crystal & space group & system & lab value & theory & remark & result \\
\hline
Pb2GeSi3C3Sn3 & Cm & - & - & r²SCAN & - & mass density 6.205 g/cm3; mean nearest-neighbour distance 2.174 Å; a 18.16 Å; unit-cell edge length b 3.384 Å; c-axis lattice parameter 8.811 Å; angle between the a and c axes of the conventional cell 107.8 ° \\
LaSbTe(100) & P4/nmm & 4.4 Å thick layer & - & PET-OMAD-S (machine-learned potential) & - & surface energy σ 0.51 J m-2 \\
NbV2Si6 & C222 & - & - & PET-OMAD-S (machine-learned potential) & - & ΔH_f -0.59 eV atom⁻¹ \\
zinc-blende ZnSe(110) & F-43m & 4.0 Å thick layer & bulk ZnSe (cubic, F-43m): band gap 2.67 eV (300 K) & HSE06@PBE & - & calculated energy band gap 3.41 eV \\
KI(110) & Pm-3m & 15.4 Å thick layer & KI (Fm-3m): surface energy 0.139 J/m² ((001) face, extrapolated to 0 K, cleavage or contact angle) & PBEsol+D3 & doubtful: it includes the strain energy of another functional's geometry & surface energy σ 0.26 J m-2 \\
MnSeO3 & Pnma & (100) surface, 12.0 Å film & - & HSE06 & not the ground state & calculated energy band gap 3.72 eV \\
In2NP & P3m1 & neutral Li_{i}, 36 atoms per supercell & - & PBEsol & - & density of states within about 0.4 eV of the Fermi energy 0.094 states/eV per atom \\
low cristobalite (SiO2) & - & (001) surface, 10.6 Å thick layer & bulk SiO2 (phase not stated): band gap 9.0 eV (300 K) & PBEsol & - & calculated energy band gap 3.69 eV \\
Li2MnCl4 & Fmmm & - & - & LDA & - & largest local magnetic moment (spin contribution) 4.213 μ_B \\
Hg3SSeTe(11-20) & P3m1 & 8.9 Å thick layer & - & PBE & - & surface energy σ 0.07 J m-2 \\
rock-salt TiN & Fm-3m & O_{N}, 6.25% O substitution & - & PBE & - & density of states within about 0.4 eV of the Fermi energy 0.415 states/eV per atom \\
ZnIn3Se3S & Pm-3m & - & - & r²SCAN & - & density of states within about 0.4 eV of the Fermi energy 0.322 states/eV per atom; ω_max(Γ) of the simulation cell 180.2 cm-1 \\
In3GaN4 & P3m1 & S substituting for N (site 4 of 4), 1 in 16 & - & LDA & doubtful: it includes the strain energy of another functional's geometry & ΔE_sub 0.46 eV \\
CaCrF4 & I4/mcm & O_{F}, substitution level 1/16 & - & HSE06 & - & calculated largest energy gap near the Fermi level 2.820 eV; calculated E_LUMO − E_HOMO 2.820 eV; cell spin magnetic moment 15 μ_B; largest local magnetic moment (spin contribution) 3.724 μ_B \\
TaW(100) & P2/m & 9.4 Å thick layer & - & PBE & - & mean nearest-neighbour distance 2.659 Å; film thickness measured between the outermost atomic centers 8.110 Å; minimum nearest-neighbour distance 2.513 Å \\
Ga2SeS & - & 2D form & - & PBE & - & E_vac − E_CBM 4.00 eV \\
LaNiSi(110) & I4_1md & 7.3 Å thick layer & - & PBE & - & density of states within about 0.2 eV of the Fermi energy 0.679 states/eV per atom \\
zinc-blende InP & F-43m & - & band gap 1.35 eV (sphalerite, at Γ) & WC & - & calculated energy band gap 0.53 eV \\
InAlN2(11-20) & P3m1 & 8.3 Å thick layer & - & PBEsol+D3 & - & ionization energy 5.23 eV \\
Pt2GeSi & Pmn2_1 & - & - & PBEsol & - & mass density 13.10 g/cm3; mean nearest-neighbour distance 2.460 Å; a 3.629 Å; unit-cell edge length b 5.708 Å; c-axis lattice parameter 6.011 Å; mean separation ⟨d⟩ between platinum and its 10 closest neighbors 2.704 Å \\
NbSiC2 & P3m1 & Sc substituting for Nb (site 2 of 2), 1 in 8 & - & PBE & - & ΔE_sub -0.03 eV \\
AuCu3-type LaTl3(111) & - & 8.3 Å thick layer & - & PBEsol & - & density of states within about 0.2 eV of the Fermi energy 1.004 states/eV per atom \\
LiZnP & - & (110) surface slab, ~14 Å thick, outermost Li replaced by Ag & - & r²SCAN & - & ionization energy 4.67 eV \\
lithium niobate-type ZnGeO3 & - & - & - & HSE06@PBE & - & calculated energy band gap 3.08 eV \\
InBi & - & (100) surface slab, ~12 Å thick, outermost Bi replaced by Sb & - & PBEsol & doubtful & density of states within about 0.2 eV of the Fermi energy 0.448 states/eV per atom \\
WP2(010) & Cmc2_1 & 22.3 Å thick layer & - & revPBE & - & work function 4.73 eV \\
CuP2(001) & P2_1/c & 6.8 Å thick layer & - & PBEsol & - & mean nearest-neighbour distance 2.199 Å; film thickness measured between the outermost atomic centers 5.774 Å; minimum nearest-neighbour distance 2.158 Å \\
CoNiGeSi(110) & P4mm & 4.4 Å thick layer & - & optB88-vdW & - & density of states within about 0.2 eV of the Fermi energy 0.783 states/eV per atom \\
MgSiO3 & R3c & neutral Si vacancy, 40-atom cell & - & PBEsol+D3(BJ) & - & cell spin magnetic moment 4 μ_B; largest local magnetic moment (spin contribution) 0.500 μ_B \\
InGaNAs & P3m1 & neutral v_{N}, 36 atoms per supercell & - & PBEsol & - & density of states within about 0.4 eV of the Fermi energy 0.245 states/eV per atom \\
zircon LuVO4(110) & - & 5.0 Å thick layer & - & SevenNet-0 (machine-learned potential) & - & surface energy σ 0.75 J m-2 \\
GaS & R-3m & sheet, 3 layers & GaS (P63/mmc): ionisation energy 6.5 eV & rVV10 & - & ionization energy 5.88 eV \\